Calculations on orthorhombic AuInSnS₃ in #63 with r2SCAN yield a centre of gravity of the occupied Sn 5s states with respect to the top of the valence band of -5.99 eV, a number of electrons in occupied 5p states per Sn atom of 1.8, a number of electrons in occupied 3p states per S atom of 4.6 and a centre of gravity of the occupied S 3p states with respect to the top of the valence band of -3.35 eV.
With r2SCAN+rVV10, we obtain for RbIn2GaI8 in P-3 a centre of gravity of the occupied Ga 4s states with respect to the top of the valence band of -3.26 eV, a number of electrons in occupied 4p states per Ga atom of 1.1, a number of electrons in occupied 5p states per I atom of 5.3 and a centre of gravity of the occupied I 5p states with respect to the top of the valence band of -1.98 eV.
Calculations on BaLaCuS3 in Pnma with r2SCAN+rVV10 yield a centre of gravity of the occupied Cu 3d states with respect to the top of the valence band of -1.79 eV, a number of electrons in occupied 3p states per S atom of 5.0 and a centre of gravity of the occupied S 3p states with respect to the top of the valence band of -2.73 eV.
With r2SCAN+rVV10, we obtain for monoclinic Rb₂SnS₃ in #12 a centre of gravity of the occupied S 3p states with respect to the top of the valence band of -1.14 eV.
With r2SCAN+rVV10, we obtain for monoclinic Rb₃Bi₂SbTe₆ in #12 a centre of gravity of the occupied Sb 5s states with respect to the top of the valence band of -8.07 eV, a number of electrons in occupied 5p states per Sb atom of 2.6, a number of electrons in occupied 5s states per Te atom of 1.8, a centre of gravity of the occupied Te 5s states with respect to the top of the valence band of -10.14 eV, a number of electrons in occupied 5p states per Te atom of 4.7 and a centre of gravity of the occupied Te 5p states with respect to the top of the valence band of -1.53 eV.
Calculations on monoclinic Cs₂PbZn₂Se₄ in #12 with r2SCAN+rVV10 yield a centre of gravity of the occupied Zn 3d states with respect to the top of the valence band of -6.82 eV, a number of electrons in occupied 4p states per Se atom of 5.1 and a centre of gravity of the occupied Se 4p states with respect to the top of the valence band of -2.17 eV.
Calculations on rhombohedral Cs₆PbI₈ in #148 with r2SCAN+rVV10 yield a centre of gravity of the occupied I 5p states with respect to the top of the valence band of -0.68 eV.
With r2SCAN+rVV10, we obtain for ThSe2I2 in P-1 a centre of gravity of the occupied I 5p states with respect to the top of the valence band of -2.03 eV.
Calculations on monoclinic La₂HgS₄ in #12 with r2SCAN+rVV10 yield a centre of gravity of the occupied S 3p states with respect to the top of the valence band of -1.53 eV.
Calculations on tetragonal ZnMnAl₄Se₈ in #81 with r2SCAN+rVV10 yield a centre of gravity of the occupied Se 4p states with respect to the top of the valence band of -2.28 eV.
With r2SCAN+rVV10, we obtain for Er2GeI2 in P-3m1 a centre of gravity of the occupied I 5p states with respect to the top of the valence band of -3.58 eV.
With r2SCAN+rVV10, we obtain for monoclinic KInSn₂Br₆ in #15 a centre of gravity of the occupied Sn 5s states with respect to the top of the valence band of -5.32 eV, a number of electrons in occupied 5p states per Sn atom of 1.5, a number of electrons in occupied 4p states per Br atom of 5.4 and a centre of gravity of the occupied Br 4p states with respect to the top of the valence band of -2.47 eV.
Calculations on monoclinic ZnIn₂Se₂S₂ in #5 with r2SCAN+rVV10 yield a centre of gravity of the occupied Se 4p states with respect to the top of the valence band of -2.16 eV, a number of electrons in occupied 3p states per S atom of 4.8 and a centre of gravity of the occupied S 3p states with respect to the top of the valence band of -2.45 eV.
Calculations on Na3Tb2ScTe6 in C2/m with r2SCAN+rVV10 yield a centre of gravity of the occupied Te 5p states with respect to the top of the valence band of -1.98 eV.
Calculations on trigonal HgSiPH in #156 with r2SCAN+rVV10 yield a centre of gravity of the occupied H 1s states with respect to the top of the valence band of -5.22 eV.
With r2SCAN+U, we obtain for tetragonal Cs₂UI₂Br₄ in #139 a centre of gravity of the occupied I 5p states with respect to the top of the valence band of -1.06 eV, a number of electrons in occupied 4p states per Br atom of 5.4 and a centre of gravity of the occupied Br 4p states with respect to the top of the valence band of -1.88 eV.
Calculations on monoclinic RbMgSbS₃ in #11 with r2SCAN+rVV10 yield a centre of gravity of the occupied S 3p states with respect to the top of the valence band of -1.84 eV.
With r2SCAN, we obtain for rhombohedral PaSbH₂ in #166 a centre of gravity of the occupied Sb 5p states with respect to the top of the valence band of -1.78 eV, a number of electrons in occupied 1s states per H atom of 0.9 and a centre of gravity of the occupied H 1s states with respect to the top of the valence band of -4.65 eV.
With r2SCAN+U+rVV10, we obtain for monoclinic CsYCoCl₆ in #5 a centre of gravity of the occupied Cl 3p states with respect to the top of the valence band of -1.48 eV.
With r2SCAN, we obtain for monoclinic RbCoScS₃ in #11 a centre of gravity of the occupied S 3p states with respect to the top of the valence band of -2.72 eV.
Calculations on Li4MnSn2Se7 in Cc with r2SCAN+rVV10 yield a centre of gravity of the occupied Se 4p states with respect to the top of the valence band of -1.84 eV.
Calculations on monoclinic InCr₅Se₈ in #8 with r2SCAN yield a centre of gravity of the occupied Se 4p states with respect to the top of the valence band of -3.06 eV.
Calculations on orthorhombic CsMgPuTe₃ in #63 with r2SCAN+rVV10 yield a centre of gravity of the occupied Te 5s states with respect to the top of the valence band of -10.59 eV, a number of electrons in occupied 5p states per Te atom of 4.8 and a centre of gravity of the occupied Te 5p states with respect to the top of the valence band of -2.07 eV.
Calculations on monoclinic K₂Au₂ThTe₄ in #12 with r2SCAN+rVV10 yield a centre of gravity of the occupied Th 5f states with respect to the top of the valence band of -1.69 eV, a number of electrons in occupied 5s states per Te atom of 1.8, a centre of gravity of the occupied Te 5s states with respect to the top of the valence band of -11.19 eV, a number of electrons in occupied 5p states per Te atom of 4.7 and a centre of gravity of the occupied Te 5p states with respect to the top of the valence band of -2.58 eV.